Calculated properties

GGA-PBEsol gives Hf2 N4 Nb1 Zr1 (space group P6̄m2) a formation energy of -1.70 eV per atom.

r²SCAN gives In4 Sb1 Te3 (space group I4/mmm) a formation energy of -0.33 eV per atom.

TM gives TaV5W6 (space group Immm) (remark: doubtful: it includes the strain energy of another functional's geometry) a formation energy of -0.06 eV per atom.

LAK predicts that Mo1 Nb1 Si2 V1 (space group Cmmm) (remark: doubtful: it includes the strain energy of another functional's geometry) has a formation energy of -0.47 eV per atom.

HSE gives Cs4Cl3Br (space group I4/mmm) a formation energy of -2.05 eV per atom.

HSE gives Ta2TiNb3Mo10 (space group Amm2) a formation energy of -0.13 eV per atom.

r²SCAN gives Ta2Mo3S5Se5 (space group Cm) (remark: doubtful: it includes the strain energy of another functional's geometry) a formation energy of -0.94 eV per atom.

r²SCAN predicts that Pd3 Se4 Tl2 (space group Fmmm) has a formation energy of -0.44 eV per atom.

SevenNet-0 (machine-learned potential) predicts that Cu1 Fe2 Sc1 Zr2 (space group I4mm) has a formation energy of -0.21 eV per atom.

r²SCAN+D3(BJ)+SOC predicts that Nb3 S10 V1 (space group Pm) has a formation energy of -0.82 eV per atom.

PET-OMat-S (machine-learned potential) gives Hf1 Ni1 Ti1 Zr1 (space group I4/mmm) a formation energy of -0.20 eV per atom.

HSE gives Ca4 N2 Pd1 (space group Cmcm) a formation energy of -0.68 eV per atom.

PET-OMat-S (machine-learned potential) gives Al3 Ir2 Pd1 Zr3 (space group P6̄2m) a formation energy of -0.89 eV per atom.

PET-MAD-S 1.6 (machine-learned potential) gives C4 Mo3 Ta1 (space group Pm3̄m) a formation energy of -0.10 eV per atom.

GGA-PBEsol predicts that Ti5Te4 (space group I4/m) has a formation energy of -0.75 eV per atom.

WC gives O8 Si1 Sr1 V2 (space group P3̄) a formation energy of -2.61 eV per atom.

GGA-PBEsol gives Al3 Ga2 P4 Sb1 (space group Cm) a formation energy of -0.41 eV per atom.

GGA-PBEsol predicts that Hf2TiRu4Al (space group Pmmm) has a formation energy of -0.73 eV per atom.

GGA-PBEsol predicts that TaNb3C2 (space group Pmn21) has a formation energy of -0.60 eV per atom.

PET-OMat-S (machine-learned potential) predicts that Al3 Ga4 In3 P4 Sb6 (space group Cm) has a formation energy of -0.20 eV per atom.

rMS-RPBEl gives FeCu4S4 (space group I-42m) (remark: doubtful: it includes the strain energy of another functional's geometry) a formation energy of -0.16 eV per atom.

HSE gives Al3 Ni2 Ru1 (space group P4/mmm) (remark: doubtful: it includes the strain energy of another functional's geometry) a formation energy of -0.80 eV per atom.

PET-OMat-S (machine-learned potential) predicts that Hf5 Si4 (space group P4₁2₁2) has a formation energy of -0.79 eV per atom.

r²SCAN+rVV10 gives Ni1 O6 Sr4 (space group R3̄c) (remark: doubtful: it includes the strain energy of another functional's geometry) a formation energy of -2.58 eV per atom.

GGA-PBEsol gives PdTl2Br2Cl4 (space group I4/mmm) a formation energy of -0.73 eV per atom.

GGA-PBEsol gives Cl8 K1 Rb2 Sn2 (space group P1̄) a formation energy of -1.44 eV per atom.

r²SCAN gives Cd1 Cr1 I1 O6 (space group P312) (remark: not the ground state) a formation energy of -1.22 eV per atom.

DFT-LDA gives La3CrAlS7 (space group P63) (remark: doubtful: it includes the strain energy of another functional's geometry) a formation energy of -1.78 eV per atom.

SOGGA predicts that Ca1 O1 Ru2 S5 (space group Cm) (remark: doubtful: it includes the strain energy of another functional's geometry) has a formation energy of -0.75 eV per atom.

DFT-LDA gives Ba1 Ga1 Zn3 (space group I4mm) (remark: doubtful: it includes the strain energy of another functional's geometry) a formation energy of -0.23 eV per atom.

r²SCAN gives Ag5 Au6 Sn1 (space group C2/m) a formation energy of -0.04 eV per atom.

SevenNet-l3i5 (machine-learned potential) predicts that Be4 Cd1 Te8 Zn3 (space group P3m1) has a formation energy of -0.37 eV per atom.